First-principles data

tetragonal NbZrSi2Sb2 (space group P4mm) by r²SCAN+SOC -> formation energy per atom -0.54 eV per atom
BaCaZn2Ga2 (space group P-3m1) by PBEsol -> electron-phonon resistivity at 300 K 36.9 μΩ cm
BaCaZn2In2 (space group P-3m1) by PET-OMat-S (machine-learned potential) -> bulk elastic modulus 33 GPa
2H-barium nickelate, (10-10)-plane biaxial strain: +0.75% by PBEsol -> strain energy 0.966 meV per atom, average in-plane stress (σ_xx + σ_yy)/2 (tensile > 0) 1.577 GPa
rhombohedral ordered Mg0.75Cd0.25Te0.25S0.75 (space group R3m), -1% [11-20] uniaxial strain by LDA -> cell volume per atom 25.1 Å3/atom
tetragonal BeCa3N2O (space group P4/mmm) by PBEsol -> electron band mass 0.34 mₑ
trigonal BaAl2SiSn (space group P3m1) by LDA -> formation energy per atom -0.30 eV per atom
Sn2SeS3 (space group R-3m), +1.2% biaxial strain in the (0001) plane by r²SCAN -> lattice parameter a 7.615 Å, c lattice constant 17.94 Å, density ρ 4.564 g/cm3, mean nearest-neighbour distance 2.608 Å, minimum distance from Sn to its nearest neighbors 2.584 Å, maximum first-shell Sn–neighbour separation r_max 2.714 Å
rhombohedral ordered Cd0.4Hg0.6S0.4Te0.6 (space group R3m) by LDA -> calculated band-gap energy 0.00 eV
Ba2PbF6 (space group Immm), +0.8% biaxial strain in the (010) plane by optB88-vdW -> calculated band-gap energy 4.88 eV
tetragonal chromium disilicide (space group P4/mmm) by r²SCAN (remark: not the ground state) -> softest optical mode frequency at q = 0 (negative if unstable) 211.9 cm⁻¹
tetragonal Sc2CuAgS4 (space group I-42m) by PBEsol -> second-order elastic constant C33 74.67 GPa, second-order elastic constant C44 10.39 GPa, largest normal-mode wavenumber at the simulation cell's Brillouin-zone center 348.0 cm⁻¹, Hill-averaged Poisson ratio 0.434, longitudinal wave velocity of the polycrystalline aggregate 4.782 km/s, polycrystalline shear wave velocity 1.637 km/s
monoclinic Zn2CdS3 (space group Cc), pressurized to 4 GPa by r²SCAN (remark: without LO-TO splitting) -> top zone-centre optical mode 355 cm⁻¹
orthorhombic InSr2Si (space group Amm2) by r²SCAN -> formation energy per atom -0.54 eV per atom
Mg2Zn3S3Te2 (space group R3m), -1% uniaxial strain along [1-100] by PBEsol -> cell volume per atom 23.9 Å3/atom
RhCu2Al4 (space group Cmmm) by rSCAN (remark: doubtful: it includes the strain energy of another functional's geometry) -> formation energy per atom -0.53 eV per atom